gas-phase dissociative electron attachment e⁻ + RhCp(CO)(SMe2) → RhCp(CO)⁻ + Me2S by r2SCAN-D4//ωB97X-D3(BJ) (remark: not checked against measurements) => minimum energy thermochemically required for the reaction at 0 K 0.26 eV
dissociative ionization of gas-phase GeBrI3 by electron impact to give GeBrI2⁺ + I + 2e⁻ by B2GP-PLYP-D3(BJ)//ωB97X-D3(BJ) (remark: not checked against measurements) => minimum energy thermochemically required for the reaction at 0 K 10.05 eV
the gas-phase dissociative electron attachment e⁻ + SiHMe2 → SiMe2⁻ + H by r2SCAN-D4//ωB97X-D3(BJ) (remark: not checked against measurements) => minimum energy thermochemically required for the reaction at 0 K 2.38 eV
loss of H⁻ from Si(O)H on gas-phase electron attachment to leave neutral SiO by B2GP-PLYP-D3(BJ)//ωB97X-D3(BJ) (remark: not checked against measurements) => minimum energy thermochemically required for the reaction at 0 K 0.39 eV
the gas-phase ion-pair formation e⁻ + In(NMe3) → In⁻ + NMe3⁺ + e⁻ by r2SCAN-D4//ωB97X-D3(BJ) (remark: not checked against measurements; an atom's spin-orbit lowering may be too small) => minimum energy thermochemically required for the reaction at 0 K 7.45 eV
gas-phase ion-pair formation e⁻ + Hf(NMe2)(OH)3 → Hf(NMe2)(OH)2⁺ + OH⁻ + e⁻ by ωB97M-V//ωB97X-D3(BJ) (remark: not checked against measurements) => minimum energy thermochemically required for the reaction at 0 K 9.89 eV
gas-phase dissociative ionization e⁻ + Mo(allyl)2 → Mo(allyl)⁺ + allyl + 2 e⁻ by r2SCAN-D4//ωB97X-D3(BJ) (remark: not checked against measurements; a ground state's spin is unsure) => minimum energy thermochemically required for the reaction at 0 K 9.12 eV
gas-phase dissociative ionization e⁻ + tBuCOOH → (CH3)3CCO⁺ + OH + 2 e⁻, parent molecule: pivalic acid by B2GP-PLYP-D3(BJ)//ωB97X-D3(BJ) (remark: this method's mean absolute error is over its lab check's limit) => minimum energy thermochemically required for the reaction at 0 K 10.92 eV
gas-phase dissociative ionization e⁻ + SbH2(SMe) → SbH(SMe) + H⁺ + 2 e⁻ by ωB97M-V//ωB97X-D3(BJ) (remark: not checked against measurements) => minimum energy thermochemically required for the reaction at 0 K 16.10 eV
the gas-phase dissociative electron attachment e⁻ + Me2NNH2 → NMe2 + NH2⁻, parent molecule: 1,1-dimethylhydrazine by B2GP-PLYP-D3(BJ)//ωB97X-D3(BJ) (remark: not checked against measurements) => minimum energy thermochemically required for the reaction at 0 K 1.85 eV
the gas-phase dissociative ionization e⁻ + SiHFClBr → SiHFCl + Br⁺ + 2 e⁻ by r2SCAN-D4//ωB97X-D3(BJ) (remark: not checked against measurements) => minimum energy thermochemically required for the reaction at 0 K 15.84 eV
the gas-phase dissociative electron attachment e⁻ + ZrCp2Cl2 → ZrCpCl2 + Cp⁻ by PBE0-D3(BJ)//ωB97X-D3(BJ) (remark: not checked against measurements) => minimum energy thermochemically required for the reaction at 0 K 1.93 eV
dissociative electron capture by gaseous NiOF to give NiF⁻ and atomic oxygen by CCSD(T)//ωB97X-D3(BJ) (remark: not checked against measurements; some of this molecule's thresholds have a large triples correction; a ground state's spin is unsure; an electronic state is unsure) => minimum energy thermochemically required for the reaction at 0 K 2.76 eV
gas-phase dissociative ionization e⁻ + MoCl3(NMe2) → MoCl3⁺ + NMe2 + 2 e⁻ by B2GP-PLYP-D3(BJ)//ωB97X-D3(BJ) (remark: not checked against measurements) => minimum energy thermochemically required for the reaction at 0 K 11.94 eV
the gas-phase ion-pair formation e⁻ + BHBr2 → BHBr⁺ + Br⁻ + e⁻ by r2SCAN-D4//ωB97X-D3(BJ) (remark: not checked against measurements) => minimum energy thermochemically required for the reaction at 0 K 8.65 eV
gas-phase dissociative ionization e⁻ + CrO2H(OiPr) → CrO2H + OiPr⁺ (rearranged) + 2 e⁻ by PBE0-D3(BJ)//ωB97X-D3(BJ) (remark: not checked against measurements; the double hybrid and the other functionals disagree) => minimum energy thermochemically required for the reaction at 0 K 9.18 eV
dissociative electron capture by gaseous GeBrI2 to give GeI2⁻ and atomic bromine by PBE0-D3(BJ)//ωB97X-D3(BJ) (remark: not checked against measurements) => minimum energy thermochemically required for the reaction at 0 K -0.11 eV
the gas-phase dissociative electron attachment e⁻ + HfHF3 → HfF3⁻ + H by CCSD(T)//ωB97X-D3(BJ) (remark: not checked against measurements) => minimum energy thermochemically required for the reaction at 0 K 2.08 eV
the gas-phase dissociative ionization e⁻ + MoBr(CO) → MoBr⁺ + CO + 2 e⁻ by r2SCAN-D4//ωB97X-D3(BJ) (remark: not checked against measurements) => minimum energy thermochemically required for the reaction at 0 K 9.88 eV
gas-phase dissociative electron attachment e⁻ + GaMe2(NMe3) → GaMe2⁻ + NMe3 by B2GP-PLYP-D3(BJ)//ωB97X-D3(BJ) (remark: not checked against measurements) => minimum energy thermochemically required for the reaction at 0 K -0.13 eV
gas-phase dissociative ionization e⁻ + MoMe(CO)2 → Mo(CO)2⁺ + CH3 + 2 e⁻ by ωB97M-V//ωB97X-D3(BJ) (remark: not checked against measurements) => minimum energy thermochemically required for the reaction at 0 K 9.20 eV
gas-phase electron-impact dissociative ionization e + Ir(CO)2(NO) → Ir(CO)(NO)⁺ + CO + 2e by PBE0-D3(BJ)//ωB97X-D3(BJ) (remark: not checked against measurements) => minimum energy thermochemically required for the reaction at 0 K 10.42 eV
the gas-phase ion-pair formation e⁻ + WCp(NO) → WCp⁺ + NO⁻ + e⁻ by B2GP-PLYP-D3(BJ)//ωB97X-D3(BJ) (remark: not checked against measurements; a ground state's spin is unsure) => minimum energy thermochemically required for the reaction at 0 K 9.92 eV
gas-phase dissociative electron attachment e⁻ + Ta(OEt)3 → Ta(OEt)2 + OEt⁻ by PBE0-D3(BJ)//ωB97X-D3(BJ) (remark: not checked against measurements; a ground state's spin is unsure) => minimum energy thermochemically required for the reaction at 0 K 3.26 eV